Relaxed structures from a DFT study of Bi at the Σ9 (114)[1-10] symmetric tilt grain boundary in fcc Cu

They can include metastable forms and reference structures, such as a clean host or a free molecule. Learned potentials proposed many of the starting structures, and made any amorphous part.

A periodic cell (BiCu215), relaxed in r2SCAN with the first 32 atoms held:
216
Lattice="10.1135 0 0 5.0567 10.727 0 0 0 22.9923" pbc="T T T"
Cu 5.689 7.987 0.037
Cu 8.217 7.987 0.037
Cu 10.745 7.987 0.037
Cu 13.273 7.987 0.037
Cu 3.16 4.641 0.603
Cu 5.689 4.641 0.603
Cu 8.217 4.641 0.603
Cu 10.745 4.641 0.603
Cu 0.632 0.581 1.017
Cu 3.16 0.581 1.017
Cu 5.689 0.581 1.017
Cu 8.217 0.581 1.017
Cu 4.425 6.601 1.585
Cu 6.953 6.601 1.585
Cu 9.481 6.601 1.585
Cu 12.009 6.601 1.585
Cu 0.632 1.237 21.408
Cu 3.16 1.237 21.408
Cu 5.689 1.237 21.408
Cu 8.217 1.237 21.408
Cu 4.425 5.945 21.976
Cu 6.953 5.945 21.976
Cu 9.481 5.945 21.976
Cu 12.009 5.945 21.976
Cu 6.953 10.004 22.389
Cu 9.481 10.004 22.389
Cu 12.009 10.004 22.389
Cu 14.538 10.004 22.389
Cu 1.896 2.623 22.955
Cu 4.425 2.623 22.955
Cu 6.953 2.623 22.955
Cu 9.481 2.623 22.955
Cu 4.426 9.213 2.006
Cu 6.953 9.214 2
Cu 9.482 9.215 2.004
Cu 12.011 9.215 2.008
Cu 3.163 2.745 2.137
Cu 5.692 2.747 2.141
Cu 8.215 2.747 2.142
Cu 10.744 2.745 2.138
Cu 3.162 5.031 3.012
Cu 5.694 5.033 3.012
Cu 8.213 5.033 3.012
Cu 10.743 5.03 3.013
Cu 1.897 0.841 3.151
Cu 4.427 0.843 3.156
Cu 6.954 0.845 3.161
Cu 9.48 0.843 3.156
Cu 5.693 7.47 3.558
Cu 8.215 7.47 3.558
Cu 10.745 7.471 3.559
Cu 13.276 7.471 3.559
Cu 1.897 3.26 4.203
Cu 4.43 3.265 4.212
Cu 6.954 3.271 4.223
Cu 9.477 3.264 4.213
Cu 5.694 9.765 4.28
Cu 8.217 9.766 4.28
Cu 10.747 9.769 4.287
Cu 13.277 9.769 4.288
Cu 4.441 5.727 5.009
Cu 6.956 5.731 5.03
Cu 9.471 5.728 5.01
Cu 12.013 5.724 5.009
Cu 3.162 1.42 5.238
Cu 10.749 1.42 5.237
Cu 5.691 1.426 5.251
Cu 8.219 1.426 5.251
Cu 4.445 8.047 5.706
Cu 6.958 8.041 5.717
Cu 9.47 8.048 5.706
Cu 12.014 8.05 5.706
Cu 3.168 3.94 6.225
Cu 10.746 3.94 6.225
Cu 5.691 3.961 6.254
Cu 8.223 3.961 6.254
Cu 6.957 10.351 6.42
Cu 9.473 10.371 6.417
Cu 12.012 10.376 6.428
Cu 14.552 10.371 6.416
Cu 3.206 6.302 7.086
Cu 10.715 6.303 7.085
Cu 5.704 6.315 7.175
Cu 8.216 6.314 7.176
Cu 1.901 2.074 7.269
Cu 4.425 2.107 7.281
Cu 6.957 2.122 7.286
Cu 9.49 2.108 7.278
Cu 10.708 8.68 7.815
Cu 13.323 8.68 7.814
Cu 5.706 8.607 7.88
Cu 8.212 8.607 7.881
Cu 12.017 4.393 8.303
Cu 0.637 0.295 8.447
Cu 3.161 0.295 8.448
Cu 4.427 4.512 8.364
Cu 6.959 4.529 8.365
Cu 9.492 4.513 8.363
Cu 5.683 0.342 8.453
Cu 8.23 0.342 8.452
Cu 3.171 2.548 9.377
Cu 10.741 2.549 9.376
Cu 5.693 2.606 9.38
Cu 8.219 2.607 9.38
Cu 4.58 6.868 9.503
Cu 6.962 6.867 9.51
Cu 9.344 6.868 9.506
Bi 12.02 6.854 9.52
Cu 6.958 9.445 9.882
Cu 9.487 9.46 9.883
Cu 14.542 9.458 9.882
Cu 12.014 9.565 9.915
Cu 5.704 4.744 10.531
Cu 8.22 4.745 10.531
Cu 3.2 4.624 10.599
Cu 10.725 4.626 10.598
Cu 3.16 0.649 10.884
Cu 0.643 0.65 10.883
Cu 5.68 0.686 10.894
Cu 8.237 0.686 10.894
Cu 5.697 8.179 11.521
Cu 8.221 8.178 11.521
Cu 1.901 2.64 11.599
Cu 4.429 2.654 11.596
Cu 6.958 2.684 11.577
Cu 9.486 2.656 11.597
Cu 10.732 8.261 11.612
Cu 13.299 8.264 11.615
Cu 4.429 6.138 12.099
Cu 6.961 6.13 12.099
Cu 9.493 6.136 12.1
Cu 12.019 6.108 12.198
Cu 6.958 10.192 12.581
Cu 9.476 10.216 12.594
Cu 12.014 10.239 12.599
Cu 14.553 10.218 12.595
Cu 3.164 4.121 13.104
Cu 5.69 4.146 13.073
Cu 8.223 4.145 13.073
Cu 10.75 4.121 13.104
Cu 3.164 1.529 13.583
Cu 5.694 1.549 13.575
Cu 8.223 1.548 13.575
Cu 10.753 1.529 13.583
Cu 4.447 8.006 13.701
Cu 6.96 8.003 13.684
Cu 9.474 8.005 13.701
Cu 12.016 8.014 13.723
Cu 4.426 5.707 14.527
Cu 6.957 5.708 14.521
Cu 9.489 5.705 14.528
Cu 12.014 5.697 14.569
Cu 5.699 9.906 14.712
Cu 8.218 9.906 14.712
Cu 10.746 9.913 14.71
Cu 13.284 9.913 14.71
Cu 1.901 3.272 15.108
Cu 4.434 3.282 15.097
Cu 6.958 3.288 15.087
Cu 9.482 3.281 15.095
Cu 1.9 0.98 15.846
Cu 4.427 0.987 15.841
Cu 6.957 0.99 15.833
Cu 9.487 0.985 15.839
Cu 5.697 7.467 15.755
Cu 8.219 7.466 15.756
Cu 10.744 7.469 15.764
Cu 13.284 7.469 15.764
Cu 5.695 5.007 16.549
Cu 8.219 5.007 16.549
Cu 3.17 5 16.563
Cu 10.743 5 16.563
Cu 4.429 9.325 16.777
Cu 6.955 9.322 16.782
Cu 9.481 9.325 16.778
Cu 12.011 9.326 16.772
Cu 3.165 2.694 17.269
Cu 5.694 2.698 17.262
Cu 8.219 2.698 17.262
Cu 10.747 2.693 17.269
Cu 4.429 6.772 17.772
Cu 6.955 6.774 17.771
Cu 9.48 6.771 17.773
Cu 12.011 6.77 17.769
Cu 0.631 0.38 17.971
Cu 3.16 0.38 17.971
Cu 5.689 0.383 17.965
Cu 8.216 0.382 17.965
Cu 4.429 4.402 18.701
Cu 6.955 4.404 18.698
Cu 9.48 4.402 18.701
Cu 12.011 4.401 18.703
Cu 5.687 8.625 18.788
Cu 8.217 8.624 18.789
Cu 10.745 8.625 18.784
Cu 13.272 8.625 18.784
Cu 1.897 2.109 19.429
Cu 4.427 2.109 19.428
Cu 6.954 2.111 19.426
Cu 9.481 2.109 19.428
Cu 3.16 6.198 19.846
Cu 5.689 6.199 19.848
Cu 8.216 6.199 19.848
Cu 10.745 6.198 19.846
Cu 6.95 10.398 19.974
Cu 9.48 10.399 19.973
Cu 12.007 10.399 19.972
Cu 14.533 10.398 19.973
Cu 4.422 8.11 20.855
Cu 6.951 8.11 20.856
Cu 9.48 8.11 20.855
Cu 12.008 8.111 20.854
Cu 3.163 3.849 20.987
Cu 5.691 3.849 20.987
Cu 8.22 3.849 20.987
Cu 10.748 3.849 20.988

A periodic cell (BiCu215), relaxed in r2SCAN with the first 32 atoms held:
216
Lattice="10.1135 0 0 5.0567 10.727 0 0 0 22.9923" pbc="T T T"
Cu 5.689 7.987 0.037
Cu 8.217 7.987 0.037
Cu 10.745 7.987 0.037
Cu 13.273 7.987 0.037
Cu 3.16 4.641 0.603
Cu 5.689 4.641 0.603
Cu 8.217 4.641 0.603
Cu 10.745 4.641 0.603
Cu 0.632 0.581 1.017
Cu 3.16 0.581 1.017
Cu 5.689 0.581 1.017
Cu 8.217 0.581 1.017
Cu 4.425 6.601 1.585
Cu 6.953 6.601 1.585
Cu 9.481 6.601 1.585
Cu 12.009 6.601 1.585
Cu 0.632 1.237 21.408
Cu 3.16 1.237 21.408
Cu 5.689 1.237 21.408
Cu 8.217 1.237 21.408
Cu 4.425 5.945 21.976
Cu 6.953 5.945 21.976
Cu 9.481 5.945 21.976
Cu 12.009 5.945 21.976
Cu 6.953 10.004 22.389
Cu 9.481 10.004 22.389
Cu 12.009 10.004 22.389
Cu 14.538 10.004 22.389
Cu 1.896 2.623 22.955
Cu 4.425 2.623 22.955
Cu 6.953 2.623 22.955
Cu 9.481 2.623 22.955
Cu 4.428 9.216 2.004
Cu 6.951 9.217 2.003
Cu 9.482 9.219 2.004
Cu 12.011 9.219 2.004
Cu 3.168 2.749 2.139
Cu 8.214 2.748 2.14
Cu 10.747 2.745 2.132
Cu 5.692 2.753 2.148
Cu 3.172 5.035 3.014
Cu 5.69 5.044 3.028
Cu 8.207 5.035 3.014
Cu 10.746 5.028 3.005
Cu 1.896 0.847 3.152
Cu 6.955 0.849 3.162
Cu 9.484 0.845 3.152
Cu 4.426 0.85 3.162
Cu 8.203 7.476 3.547
Cu 13.29 7.474 3.548
Cu 5.69 7.478 3.571
Cu 10.747 7.468 3.553
Cu 1.902 3.264 4.199
Cu 4.428 3.28 4.228
Cu 6.954 3.279 4.228
Cu 9.48 3.264 4.199
Cu 5.692 9.774 4.294
Cu 8.206 9.778 4.285
Cu 10.748 9.773 4.288
Cu 13.29 9.776 4.285
Cu 4.429 5.746 5.046
Cu 6.957 5.745 5.046
Cu 9.475 5.71 5.003
Cu 12.024 5.71 5.002
Cu 3.152 1.438 5.244
Cu 8.231 1.437 5.244
Cu 10.749 1.419 5.244
Cu 5.691 1.436 5.253
Cu 9.43 8.04 5.643
Cu 12.072 8.039 5.644
Cu 4.445 8.058 5.739
Cu 6.942 8.057 5.74
Cu 10.751 3.88 6.221
Cu 3.157 3.957 6.254
Cu 5.694 3.975 6.261
Cu 8.231 3.956 6.253
Cu 6.947 10.37 6.45
Cu 9.447 10.411 6.416
Cu 12.05 10.411 6.415
Cu 14.551 10.37 6.449
Cu 10.754 6.13 7.069
Cu 3.17 6.321 7.19
Cu 5.694 6.344 7.202
Cu 8.221 6.322 7.191
Cu 1.903 2.082 7.296
Cu 4.425 2.121 7.287
Cu 6.962 2.119 7.287
Cu 9.484 2.081 7.295
Cu 5.695 8.626 7.946
Cu 8.087 8.627 7.947
Cu 13.417 8.628 7.945
Bi 10.752 8.509 8.005
Cu 4.427 4.541 8.356
Cu 6.962 4.543 8.357
Cu 9.482 4.486 8.363
Cu 12.021 4.485 8.363
Cu 0.636 0.308 8.498
Cu 3.153 0.326 8.502
Cu 8.231 0.325 8.502
Cu 5.691 0.415 8.527
Cu 3.175 2.602 9.377
Cu 8.209 2.602 9.377
Cu 10.748 2.582 9.379
Cu 5.692 2.656 9.387
Cu 4.446 6.872 9.52
Cu 6.946 6.874 9.521
Cu 9.424 6.736 9.649
Cu 12.081 6.734 9.648
Cu 6.944 9.493 9.978
Cu 14.556 9.493 9.977
Cu 9.433 9.569 10.069
Cu 12.067 9.572 10.071
Cu 3.184 4.736 10.53
Cu 8.207 4.736 10.53
Cu 10.752 4.728 10.527
Cu 5.695 4.795 10.51
Cu 0.635 0.724 10.94
Cu 3.145 0.751 10.95
Cu 5.692 0.764 10.959
Cu 8.239 0.753 10.951
Cu 5.694 8.085 11.512
Cu 8.213 8.083 11.517
Cu 10.751 8.093 11.517
Cu 13.289 8.085 11.518
Cu 1.897 2.744 11.573
Cu 9.489 2.744 11.574
Cu 4.428 2.754 11.577
Cu 6.957 2.755 11.578
Cu 4.429 6.072 12.141
Cu 6.961 6.071 12.141
Cu 9.49 6.063 12.145
Cu 12.015 6.064 12.144
Cu 6.955 10.135 12.549
Cu 14.541 10.136 12.55
Cu 9.484 10.152 12.562
Cu 12.012 10.155 12.563
Cu 3.162 4.119 13.129
Cu 5.692 4.126 13.125
Cu 8.223 4.119 13.129
Cu 10.75 4.114 13.132
Cu 3.165 1.514 13.546
Cu 8.222 1.515 13.547
Cu 10.75 1.509 13.543
Cu 5.693 1.522 13.551
Cu 4.433 7.974 13.685
Cu 6.956 7.973 13.686
Cu 9.484 7.975 13.682
Cu 12.017 7.976 13.681
Cu 4.428 5.69 14.561
Cu 6.958 5.69 14.561
Cu 9.487 5.69 14.562
Cu 12.013 5.69 14.562
Cu 5.693 9.889 14.687
Cu 8.219 9.889 14.688
Cu 10.749 9.889 14.691
Cu 13.279 9.889 14.689
Cu 1.901 3.256 15.112
Cu 4.429 3.259 15.11
Cu 6.957 3.258 15.109
Cu 9.486 3.256 15.111
Cu 1.898 0.963 15.827
Cu 4.426 0.964 15.827
Cu 6.956 0.964 15.827
Cu 9.484 0.963 15.827
Cu 5.693 7.463 15.756
Cu 8.221 7.463 15.754
Cu 10.749 7.465 15.751
Cu 13.277 7.464 15.754
Cu 3.164 4.989 16.57
Cu 5.692 4.989 16.57
Cu 8.221 4.989 16.571
Cu 10.749 4.989 16.571
Cu 4.427 9.318 16.769
Cu 6.954 9.318 16.769
Cu 9.482 9.318 16.769
Cu 12.011 9.318 16.769
Cu 3.162 2.679 17.269
Cu 5.691 2.679 17.268
Cu 8.219 2.679 17.268
Cu 10.747 2.679 17.269
Cu 4.426 6.767 17.767
Cu 6.955 6.766 17.767
Cu 9.483 6.767 17.766
Cu 12.01 6.768 17.765
Cu 0.632 0.37 17.965
Cu 3.16 0.369 17.965
Cu 5.689 0.369 17.964
Cu 8.217 0.369 17.964
Cu 4.426 4.394 18.707
Cu 6.954 4.394 18.707
Cu 9.482 4.394 18.708
Cu 12.011 4.394 18.708
Cu 5.688 8.62 18.783
Cu 8.216 8.62 18.783
Cu 10.744 8.621 18.783
Cu 13.273 8.621 18.782
Cu 1.895 2.101 19.427
Cu 4.424 2.101 19.427
Cu 6.952 2.101 19.427
Cu 9.48 2.101 19.428
Cu 3.159 6.196 19.844
Cu 5.688 6.196 19.845
Cu 8.217 6.196 19.845
Cu 10.745 6.196 19.845
Cu 6.951 10.394 19.973
Cu 9.48 10.395 19.973
Cu 12.008 10.395 19.973
Cu 14.536 10.394 19.973
Cu 4.421 8.108 20.854
Cu 6.95 8.108 20.854
Cu 9.479 8.108 20.854
Cu 12.007 8.109 20.854
Cu 3.16 3.846 20.988
Cu 5.689 3.846 20.988
Cu 8.218 3.847 20.99
Cu 10.746 3.846 20.988

A periodic cell (BiCu215), relaxed in r2SCAN with the first 32 atoms held:
216
Lattice="10.1135 0 0 5.0567 10.727 0 0 0 22.9923" pbc="T T T"
Cu 5.689 7.987 0.037
Cu 8.217 7.987 0.037
Cu 10.745 7.987 0.037
Cu 13.273 7.987 0.037
Cu 3.16 4.641 0.603
Cu 5.689 4.641 0.603
Cu 8.217 4.641 0.603
Cu 10.745 4.641 0.603
Cu 0.632 0.581 1.017
Cu 3.16 0.581 1.017
Cu 5.689 0.581 1.017
Cu 8.217 0.581 1.017
Cu 4.425 6.601 1.585
Cu 6.953 6.601 1.585
Cu 9.481 6.601 1.585
Cu 12.009 6.601 1.585
Cu 0.632 1.237 21.408
Cu 3.16 1.237 21.408
Cu 5.689 1.237 21.408
Cu 8.217 1.237 21.408
Cu 4.425 5.945 21.976
Cu 6.953 5.945 21.976
Cu 9.481 5.945 21.976
Cu 12.009 5.945 21.976
Cu 6.953 10.004 22.389
Cu 9.481 10.004 22.389
Cu 12.009 10.004 22.389
Cu 14.538 10.004 22.389
Cu 1.896 2.623 22.955
Cu 4.425 2.623 22.955
Cu 6.953 2.623 22.955
Cu 9.481 2.623 22.955
Cu 4.424 9.23 1.999
Cu 6.953 9.231 2.001
Cu 9.481 9.228 2
Cu 12.008 9.228 1.999
Cu 3.159 2.759 2.126
Cu 5.691 2.759 2.123
Cu 8.224 2.759 2.127
Cu 10.748 2.76 2.128
Cu 3.159 5.057 3.014
Cu 5.692 5.056 3.011
Cu 8.225 5.056 3.015
Cu 10.748 5.058 3.017
Cu 1.897 0.865 3.142
Cu 4.426 0.865 3.137
Cu 6.954 0.865 3.137
Cu 9.483 0.864 3.141
Cu 5.689 7.517 3.542
Cu 8.218 7.516 3.547
Cu 13.273 7.516 3.546
Cu 10.746 7.515 3.552
Cu 1.897 3.292 4.186
Cu 4.427 3.292 4.171
Cu 6.958 3.292 4.171
Cu 9.487 3.292 4.186
Cu 5.692 9.815 4.288
Cu 8.223 9.816 4.288
Cu 10.748 9.817 4.287
Cu 13.273 9.816 4.287
Cu 4.429 5.803 4.99
Cu 6.957 5.803 4.99
Cu 9.487 5.805 5.006
Cu 12.014 5.806 5.006
Cu 3.17 1.464 5.21
Cu 5.693 1.466 5.21
Cu 8.216 1.463 5.21
Cu 10.749 1.459 5.217
Cu 4.429 8.135 5.694
Cu 6.956 8.135 5.695
Cu 9.485 8.143 5.706
Cu 12.014 8.143 5.705
Cu 3.174 4.008 6.16
Cu 5.695 4.002 6.152
Cu 8.216 4.009 6.161
Cu 10.752 4.009 6.177
Cu 6.97 10.447 6.439
Cu 14.531 10.448 6.438
Cu 9.494 10.46 6.454
Cu 12.006 10.46 6.453
Cu 3.179 6.447 7.09
Cu 5.695 6.432 7.079
Cu 8.212 6.448 7.092
Cu 10.752 6.455 7.102
Cu 1.919 2.166 7.225
Cu 4.439 2.164 7.239
Cu 6.953 2.165 7.239
Cu 9.474 2.167 7.225
Cu 5.696 8.747 7.853
Cu 8.229 8.769 7.861
Cu 10.753 8.778 7.879
Cu 13.276 8.769 7.859
Cu 4.447 4.618 8.19
Cu 6.944 4.619 8.191
Cu 9.466 4.655 8.185
Cu 12.041 4.653 8.185
Cu 0.64 0.408 8.443
Cu 3.178 0.425 8.524
Cu 5.696 0.426 8.54
Cu 8.214 0.426 8.522
Cu 10.753 2.866 9.203
Cu 5.696 2.743 9.307
Cu 3.191 2.768 9.285
Cu 8.202 2.771 9.284
Cu 4.447 7.033 9.27
Cu 6.946 7.033 9.272
Cu 9.476 7.085 9.268
Cu 12.03 7.085 9.267
Cu 6.993 9.476 9.924
Cu 14.515 9.476 9.922
Cu 9.497 9.551 9.987
Cu 12.012 9.553 9.987
Cu 3.194 5.131 10.237
Cu 8.2 5.133 10.237
Cu 10.754 5.188 10.217
Cu 5.696 5.049 10.278
Cu 3.299 0.91 10.989
Cu 5.693 0.906 10.983
Cu 8.086 0.91 10.987
Bi 0.635 0.993 11.084
Cu 1.946 3.33 11.32
Cu 9.445 3.333 11.32
Cu 4.438 3.074 11.412
Cu 6.954 3.077 11.411
Cu 5.697 7.871 11.378
Cu 8.228 7.862 11.37
Cu 10.754 7.872 11.368
Cu 13.279 7.861 11.37
Cu 4.433 5.836 12.187
Cu 6.962 5.837 12.186
Cu 9.49 5.84 12.183
Cu 12.019 5.839 12.184
Cu 7.052 9.942 12.48
Cu 14.441 9.942 12.478
Cu 9.516 10.044 12.463
Cu 11.979 10.045 12.463
Cu 3.174 3.946 13.278
Cu 8.219 3.948 13.277
Cu 10.753 3.933 13.274
Cu 5.697 3.967 13.262
Cu 5.695 1.439 13.523
Cu 3.181 1.412 13.576
Cu 8.21 1.413 13.575
Cu 4.435 7.83 13.596
Cu 6.961 7.83 13.596
Cu 9.49 7.867 13.574
Cu 12.019 7.867 13.574
Cu 10.753 1.428 13.8
Cu 4.432 5.601 14.612
Cu 6.958 5.601 14.611
Cu 9.487 5.611 14.599
Cu 12.017 5.611 14.599
Cu 5.694 9.771 14.625
Cu 8.231 9.786 14.641
Cu 10.75 9.796 14.63
Cu 13.27 9.785 14.641
Cu 1.914 3.168 15.225
Cu 4.44 3.164 15.211
Cu 6.954 3.164 15.211
Cu 9.479 3.169 15.225
Cu 5.695 7.411 15.711
Cu 8.227 7.418 15.703
Cu 10.751 7.423 15.692
Cu 13.277 7.417 15.702
Cu 4.436 0.864 15.832
Cu 6.95 0.864 15.832
Cu 1.918 0.851 15.869
Cu 9.468 0.851 15.868
Cu 3.164 4.935 16.613
Cu 5.694 4.934 16.618
Cu 8.223 4.935 16.613
Cu 10.75 4.939 16.607
Cu 4.428 9.247 16.754
Cu 6.956 9.247 16.754
Cu 9.486 9.254 16.752
Cu 12.011 9.254 16.752
Cu 3.17 2.614 17.322
Cu 5.692 2.615 17.318
Cu 8.215 2.615 17.322
Cu 10.749 2.616 17.323
Cu 4.425 6.745 17.745
Cu 6.958 6.746 17.745
Cu 12.01 6.749 17.74
Cu 9.486 6.75 17.741
Cu 0.633 0.302 17.98
Cu 3.166 0.303 17.979
Cu 5.69 0.307 17.974
Cu 8.213 0.303 17.978
Cu 4.425 4.368 18.735
Cu 6.954 4.368 18.736
Cu 9.482 4.369 18.731
Cu 12.01 4.369 18.73
Cu 5.689 8.591 18.786
Cu 8.218 8.592 18.787
Cu 10.746 8.595 18.786
Cu 13.273 8.593 18.786
Cu 1.897 2.071 19.443
Cu 4.426 2.071 19.445
Cu 6.952 2.072 19.445
Cu 9.481 2.071 19.443
Cu 3.159 6.188 19.836
Cu 5.689 6.189 19.837
Cu 8.219 6.188 19.836
Cu 10.745 6.189 19.835
Cu 6.952 10.372 19.987
Cu 9.482 10.373 19.987
Cu 12.007 10.373 19.987
Cu 14.537 10.372 19.987
Cu 4.424 8.096 20.858
Cu 6.951 8.097 20.858
Cu 9.481 8.097 20.858
Cu 12.009 8.097 20.858
Cu 3.159 3.842 20.996
Cu 5.688 3.841 20.998
Cu 8.217 3.841 20.996
Cu 10.745 3.841 20.994

A periodic cell (BiCu215), relaxed in r2SCAN with the first 32 atoms held:
216
Lattice="10.1135 0 0 5.0567 10.727 0 0 0 22.9923" pbc="T T T"
Cu 5.689 7.987 0.037
Cu 8.217 7.987 0.037
Cu 10.745 7.987 0.037
Cu 13.273 7.987 0.037
Cu 3.16 4.641 0.603
Cu 5.689 4.641 0.603
Cu 8.217 4.641 0.603
Cu 10.745 4.641 0.603
Cu 0.632 0.581 1.017
Cu 3.16 0.581 1.017
Cu 5.689 0.581 1.017
Cu 8.217 0.581 1.017
Cu 4.425 6.601 1.585
Cu 6.953 6.601 1.585
Cu 9.481 6.601 1.585
Cu 12.009 6.601 1.585
Cu 0.632 1.237 21.408
Cu 3.16 1.237 21.408
Cu 5.689 1.237 21.408
Cu 8.217 1.237 21.408
Cu 4.425 5.945 21.976
Cu 6.953 5.945 21.976
Cu 9.481 5.945 21.976
Cu 12.009 5.945 21.976
Cu 6.953 10.004 22.389
Cu 9.481 10.004 22.389
Cu 12.009 10.004 22.389
Cu 14.538 10.004 22.389
Cu 1.896 2.623 22.955
Cu 4.425 2.623 22.955
Cu 6.953 2.623 22.955
Cu 9.481 2.623 22.955
Cu 4.425 9.211 2.002
Cu 6.955 9.211 2.003
Cu 9.484 9.211 2.006
Cu 12.011 9.211 2.006
Cu 3.162 2.745 2.134
Cu 5.69 2.745 2.132
Cu 8.218 2.745 2.134
Cu 10.747 2.746 2.135
Cu 3.159 5.033 3.019
Cu 5.689 5.032 3.013
Cu 8.221 5.033 3.019
Cu 10.747 5.034 3.023
Cu 1.899 0.837 3.15
Cu 4.428 0.838 3.153
Cu 6.952 0.839 3.153
Cu 9.48 0.837 3.151
Cu 5.689 7.468 3.557
Cu 8.219 7.467 3.564
Cu 10.746 7.468 3.568
Cu 13.273 7.467 3.564
Cu 1.899 3.254 4.199
Cu 4.431 3.259 4.196
Cu 6.951 3.259 4.197
Cu 9.482 3.254 4.199
Cu 5.692 9.76 4.276
Cu 8.222 9.762 4.281
Cu 10.749 9.765 4.291
Cu 13.275 9.762 4.282
Cu 4.431 5.735 5.02
Cu 6.953 5.735 5.02
Cu 9.484 5.733 5.035
Cu 12.015 5.734 5.035
Cu 3.169 1.415 5.235
Cu 5.692 1.422 5.245
Cu 8.214 1.415 5.235
Cu 10.749 1.408 5.229
Cu 4.432 8.042 5.712
Cu 6.954 8.042 5.712
Cu 9.485 8.049 5.72
Cu 12.015 8.049 5.72
Cu 3.183 3.944 6.199
Cu 8.204 3.946 6.198
Cu 10.751 3.938 6.203
Cu 5.693 3.953 6.221
Cu 6.962 10.353 6.407
Cu 9.488 10.367 6.427
Cu 12.012 10.367 6.427
Cu 14.54 10.353 6.407
Cu 3.183 6.332 7.165
Cu 5.696 6.316 7.16
Cu 8.208 6.334 7.165
Cu 10.752 6.328 7.171
Cu 1.908 2.092 7.253
Cu 4.43 2.116 7.277
Cu 6.958 2.116 7.276
Cu 9.482 2.092 7.252
Cu 5.697 8.598 7.868
Cu 8.216 8.64 7.859
Cu 10.752 8.642 7.867
Cu 13.29 8.64 7.857
Cu 9.43 4.479 8.229
Cu 12.076 4.477 8.229
Cu 4.445 4.518 8.322
Cu 6.946 4.518 8.322
Cu 0.638 0.276 8.411
Cu 3.163 0.329 8.44
Cu 5.695 0.342 8.449
Cu 8.226 0.329 8.438
Cu 10.751 2.483 9.333
Cu 3.172 2.595 9.383
Cu 5.693 2.611 9.374
Cu 8.216 2.596 9.382
Cu 9.427 7.018 9.404
Cu 12.082 7.017 9.404
Cu 4.453 6.878 9.483
Cu 6.942 6.881 9.484
Cu 14.536 9.444 9.85
Cu 6.968 9.446 9.851
Cu 9.498 9.483 9.877
Cu 12.007 9.482 9.875
Cu 3.291 4.777 10.505
Cu 5.697 4.762 10.501
Cu 8.103 4.777 10.504
Bi 10.755 4.817 10.509
Cu 0.639 0.607 10.85
Cu 3.179 0.651 10.86
Cu 5.696 0.686 10.876
Cu 8.212 0.652 10.859
Cu 5.696 8.213 11.502
Cu 8.218 8.202 11.501
Cu 10.752 8.16 11.507
Cu 13.287 8.204 11.502
Cu 4.429 2.674 11.576
Cu 6.961 2.674 11.576
Cu 1.915 2.55 11.66
Cu 9.474 2.552 11.659
Cu 4.473 6.154 12.101
Cu 6.922 6.153 12.101
Cu 9.371 6.186 12.228
Cu 12.137 6.189 12.228
Cu 6.964 10.222 12.579
Cu 9.491 10.206 12.566
Cu 12.01 10.206 12.566
Cu 14.539 10.222 12.579
Cu 3.171 4.127 13.089
Cu 5.693 4.143 13.069
Cu 8.216 4.127 13.088
Cu 10.751 4.089 13.186
Cu 3.18 1.534 13.601
Cu 5.693 1.549 13.562
Cu 8.207 1.534 13.6
Cu 10.752 1.515 13.632
Cu 4.425 8.018 13.67
Cu 6.966 8.018 13.669
Cu 9.498 8.045 13.706
Cu 12.007 8.045 13.707
Cu 4.424 5.715 14.519
Cu 6.963 5.715 14.519
Cu 9.489 5.71 14.579
Cu 12.012 5.71 14.579
Cu 5.695 9.903 14.705
Cu 8.22 9.923 14.705
Cu 10.751 9.944 14.706
Cu 13.282 9.922 14.706
Cu 1.92 3.277 15.126
Cu 4.441 3.293 15.097
Cu 6.948 3.292 15.096
Cu 9.47 3.275 15.125
Cu 5.694 7.477 15.736
Cu 4.427 1.001 15.847
Cu 6.959 1 15.847
Cu 8.216 7.484 15.751
Cu 10.75 7.488 15.767
Cu 13.285 7.484 15.752
Cu 1.899 0.979 15.859
Cu 9.487 0.978 15.859
Cu 5.693 5.019 16.547
Cu 3.176 5.01 16.565
Cu 8.208 5.01 16.565
Cu 10.749 5 16.578
Cu 4.43 9.327 16.78
Cu 6.953 9.328 16.78
Cu 9.481 9.339 16.773
Cu 12.015 9.339 16.773
Cu 3.167 2.701 17.277
Cu 5.692 2.709 17.272
Cu 8.217 2.701 17.275
Cu 10.749 2.693 17.278
Cu 4.43 6.783 17.765
Cu 6.951 6.784 17.765
Cu 9.479 6.777 17.765
Cu 12.014 6.776 17.765
Cu 0.633 0.38 17.981
Cu 3.162 0.385 17.976
Cu 5.69 0.391 17.969
Cu 8.218 0.384 17.975
Cu 4.429 4.41 18.705
Cu 6.951 4.41 18.705
Cu 9.48 4.405 18.709
Cu 12.013 4.405 18.709
Cu 5.687 8.63 18.791
Cu 8.217 8.629 18.785
Cu 10.744 8.629 18.78
Cu 13.271 8.629 18.784
Cu 1.897 2.112 19.434
Cu 4.426 2.114 19.432
Cu 6.954 2.115 19.432
Cu 9.481 2.112 19.434
Cu 3.161 6.204 19.844
Cu 5.689 6.205 19.846
Cu 8.216 6.204 19.844
Cu 10.745 6.204 19.843
Cu 6.954 10.398 19.977
Cu 9.483 10.4 19.974
Cu 12.007 10.4 19.974
Cu 14.535 10.398 19.977
Cu 4.421 8.111 20.856
Cu 6.952 8.111 20.856
Cu 9.48 8.112 20.854
Cu 12.007 8.111 20.854
Cu 3.162 3.852 20.99
Cu 5.69 3.853 20.99
Cu 8.218 3.852 20.989
Cu 10.746 3.852 20.99
